DFT results

a-InGaZnO4 (low density, 5.53 g/cc), Ga atom (bonded to 4 O; 3.75 Å from the defect) at interstitial H (charge +1; as a hydroxyl; nearest metals Ga at 2.4 Å, In at 2.7 Å, Ga at 2.8 Å, Zn at 2.9 Å and Ga at 2.9 Å); DFT-r2SCAN (remark: such values missed their lab check; a learned potential made the glass); quadrupole coupling C_Q of ⁷¹Ga: -10.8 MHz; field-gradient asymmetry η: 0.69